Simulation summary

tetragonal FeGeIrTi (space group I-4m2, tetragonal) by DFT (PBEsol) -> heat of formation -0.55 eV/atom
trigonal ordered SbSeBr0.75Cl0.25 (space group P3m1, trigonal) by r2SCAN meta-GGA (remark: doubtful: it includes the strain energy of another functional's geometry) -> heat of formation -0.53 eV/atom
tetragonal CdGaPt2 (space group P4/mmm, tetragonal) by DFT (PBEsol) -> heat of formation -0.49 eV/atom
CsMg4As3 (space group P4/mmm) by DFT-LDA (remark: doubtful: it includes the strain energy of another functional's geometry) -> heat of formation -0.68 eV/atom
tetragonal CdSn4Te5 (space group I4/mmm, tetragonal) by optB88-vdW (remark: doubtful: it includes the strain energy of another functional's geometry) -> heat of formation -0.31 eV/atom
orthorhombic Sc2Si3 (space group Imm2, orthorhombic) by MACE-MPA-0 (machine-learned potential) -> heat of formation -0.55 eV/atom
tetragonal FeHf2MnRu4 (space group I4/mmm, tetragonal) by PET-OMat-S (machine-learned potential) -> heat of formation -0.30 eV/atom
tetragonal LaOTi (space group P4/nmm, tetragonal) by HSE06 hybrid DFT -> heat of formation -1.87 eV/atom
monoclinic Br6KV (space group C2/m, monoclinic) by N12 -> heat of formation -0.84 eV/atom
monoclinic LuSb2Te2Y3 (space group Cm, monoclinic) by optB88-vdW (remark: doubtful: it includes the strain energy of another functional's geometry) -> heat of formation -1.29 eV/atom
ScInN2 (space group P4/nmm) by rSCAN (remark: doubtful: it includes the strain energy of another functional's geometry) -> heat of formation -1.06 eV/atom
monoclinic MnO6PdSr4 (space group C2/m, monoclinic) by HSE06 hybrid DFT (remark: doubtful) -> heat of formation -2.29 eV/atom
Ti2Al5 (space group C2/m) by HSE06 hybrid DFT -> heat of formation -0.34 eV/atom
hexagonal AgCuRb2Te2 (space group P-6m2, hexagonal) by PBEsol+D3(BJ) -> heat of formation -0.49 eV/atom
hexagonal AuInZr (space group P63/mmc, hexagonal) by PET-OMAD-S (machine-learned potential) -> heat of formation -0.49 eV/atom
cubic InOs2Ta (space group Fm-3m, cubic) by r²SCAN+rVV10 -> heat of formation -0.15 eV/atom
InAsO4 (space group Cmmm) by r2SCAN meta-GGA -> heat of formation -1.48 eV/atom; vs lab value: InAsO4 (phase not stated): formation enthalpy = -233.8 kcal/mol (298 K)
rhombohedral barium hexafluoroplumbate (space group R-3, rhombohedral) by LAK (remark: doubtful: it includes the strain energy of another functional's geometry) -> heat of formation -3.09 eV/atom
rhombohedral ordered In0.6Al0.4As0.6P0.4 (space group R3m, rhombohedral) by r2SCAN meta-GGA -> heat of formation -0.47 eV/atom
PtCuAgSb (space group F-43m) by DFT-LDA (remark: doubtful: it includes the strain energy of another functional's geometry) -> heat of formation 0.05 eV/atom
rhombohedral Bi2GeTe4 (space group R-3m, rhombohedral) by SCAN+rVV10 -> heat of formation -0.12 eV/atom; vs lab value: formation enthalpy = -114 kJ/mol
tetragonal Hf3O8Si (space group I-42m, tetragonal) by MS0 -> heat of formation -3.51 eV/atom
tetragonal ordered MgMnSi0.75Ge0.25 (space group I4mm, tetragonal) by r2SCAN meta-GGA (remark: not the ground state) -> heat of formation -0.23 eV/atom
trigonal Al2Mg2S2Se3 (space group P-3m1, trigonal) by PBEsol+D3(BJ) -> heat of formation -1.15 eV/atom